Simulation summary

Within HSE06+SOC, LaY2N3 in C2/m is found to have a largest principal value of the undoped σ/τ tensor at 600 K of 0.00043 ×10¹⁸ per Ω m s, a largest principal value of the undoped σ/τ tensor at 900 K of 0.027 ×10¹⁸ per Ω m s, a relaxation-time-normalized conductivity at 600 K (undoped, second-highest principal value) of 0.00043 ×10¹⁸ per Ω m s, a relaxation-time-normalized conductivity at 900 K (undoped, second-highest principal value) of 0.027 ×10¹⁸ per Ω m s, an undoped electrical conductivity over relaxation time along the third principal axis at 600 K of 0.00042 ×10¹⁸ per Ω m s and an undoped electrical conductivity over relaxation time along the third principal axis at 900 K of 0.026 ×10¹⁸ per Ω m s.

Within r2SCAN, KAuO$_{2}$ in Pmmm, no. 47 (evaluated at temperature T = 600 K) is found to have a median v$_{g}$ of heat-carrying phonons along the κ$_{max}$ direction of 4.2 km/s and a median τ of heat-carrying phonons along the κ$_{max}$ direction of 2.1 ps.

Within r2SCAN+SOC, InAl3Te4 in P63mc (remark: The undoped crystal's own electrons and holes change the coefficient by 10 μV/K or more up to 10¹⁸ per cm³ at 900 K, and the second set's often at heavier doping and lower temperature too. Those values hang on the gap, and on giving electrons and holes the same relaxation time. r2SCAN usually makes a gap too narrow. HSE06 gives these bands a gap of 1.27 eV) is found to have a S (undoped, τ ∝ 1/DOS, 600 K) of 628 uV/K and a S (undoped, τ ∝ 1/DOS, 900 K) of 421 uV/K.

Within r2SCAN+rVV10, Hg$_{2}$TeO$_{3}$ in Pma2, no. 28 is found to have a d$_{NN}$(Te–O) of 1.86 Å and a d$_{NN}$(Hg–O) of 2.17 Å.

Ba5Sb3F in I4/mcm was studied in r2SCAN+SOC (remark: The undoped crystal's own electrons and holes change the coefficient by 10 μV/K or more up to 10¹⁸ per cm³ at 900 K, and the second set's often at heavier doping and lower temperature too. Those values hang on the gap, and on giving electrons and holes the same relaxation time. r2SCAN usually makes a gap too narrow. HSE06 gives these bands a gap of 0.95 eV), where its intrinsic thermopower at 600 K equals -74 uV/K and its intrinsic thermopower at 900 K equals -78 uV/K.

Hf2Se3S in Pmn21 (at 600 K) was studied in r2SCAN+rVV10, where its phonon frequency below which 50% of the heat is carried equals 36 cm-1 and its phonon frequency below which 90% of the heat is carried equals 96 cm-1.

Electrons in the conduction band of LaInGeS$_{4}$ in P2$_{1}$, no. 4 was studied in r2SCAN+SOC, where its Seebeck coefficient at 900 K and a carrier concentration of 1e+18 cm⁻³ equals -687 uV/K, its Seebeck coefficient at 900 K and a carrier concentration of 1e+19 cm⁻³ equals -489 uV/K, its Seebeck coefficient at 900 K and a carrier concentration of 1e+20 cm⁻³ equals -291 uV/K and its Seebeck coefficient at 900 K and a carrier concentration of 1e+21 cm⁻³ equals -98 uV/K.

Within r2SCAN+rVV10, RaAl$_{2}$Br$_{8}$ in P2/c, no. 13 (remark: without LO-TO splitting) is found to have a highest Γ-point phonon frequency of 426 cm-1.

ZnSiAsP in Cc, no. 9 was studied in HSE06+SOC, where its intrinsic thermopower at 900 K equals -162 uV/K.

When LiNbO3 (R3c) is measured, the static permittivity is 28 (single crystal, along polar axis). ilmenite-type LiNbO3 in R-3 was studied in r2SCAN, where its ε$_{s}$ equals 21.6.

Hole carriers in PbSbF$_{7}$ in P$\bar{1}$, no. 2 was studied in HSE06+SOC, where its Seebeck coefficient at room temperature and a carrier concentration of 1e+18 cm⁻³ equals 668 uV/K, its Seebeck coefficient at room temperature and a carrier concentration of 1e+19 cm⁻³ equals 470 uV/K, its Seebeck coefficient at room temperature and a carrier concentration of 1e+20 cm⁻³ equals 277 uV/K and its Seebeck coefficient at room temperature and a carrier concentration of 1e+21 cm⁻³ equals 108 uV/K.

Within r2SCAN+rVV10, rhombohedral SnTe is found to have an rms displacement of Sn along c at 298 K of 0.127 Å, a root mean square atomic displacement (Sn, ⊥ c, 298 K) of 0.131 Å, an rms displacement of Te along c at 298 K of 0.109 Å and a root mean square atomic displacement (Te, ⊥ c, 298 K) of 0.108 Å.